Calculated properties

We ran PBE on CaMgRb2F6 (No. 225) (+1% [001] uniaxial strain) and found that its atomic volume is 16.1 A^3/atom.
We ran PET-OMat-S (machine-learned potential) on MgZnO2 (R-3m) (+0.75% biaxial strain in the (0001) plane) and found that its minimum optical phonon frequency ω_min at the Γ point (imaginary modes negative) is 150.0 cm-1.